Computed values

MgCoGe2O6 (#14) was studied in r²SCAN+U, where its m* of holes at 3° from the c-axis equals 7.2 m0 and its hole effective mass along [010] equals 18 m0.
LiCuU2O2Se2 (#115) was studied in DFT-r2SCAN, where its hole effective mass m_h* in the (001) plane equals 6.6 m0 and its hole mass parallel to the c-axis equals 18 m0.
Ba3GdFe2O9 (#156) was studied in r²SCAN+U, where its hole effective mass m_h* in the (001) plane equals 1.8 m0.
Within r²SCAN+rVV10, C4H14F6N2O6P2U2 (P21/c) is found to have an effective hole mass along a direction tilted 10° from the normal to the b–c plane of 16 m0 and a hole effective mass along [010] of 30 m0.
KSmS2 (#166) was studied in r²SCAN+rVV10, where its hole effective mass m_h* in the (001) plane equals 0.64 m0 and its hole mass parallel to the c-axis equals 3.4 m0.
Cs6HBr2Cl3 (#12) was studied in r²SCAN+rVV10, where its hole effective mass along [010] equals 5.6 m0.
C13H12N4O (#4) was studied in r²SCAN+rVV10, where its hole effective mass along a equals 6.0 m0 and its hole effective mass along [010] equals 10 m0.
Within r²SCAN+rVV10, C16H11NOS2 (#2) is found to have a m_h* (2° from b) of 3.9 m0 and a hole effective mass at 18° from the a axis of 5.4 m0.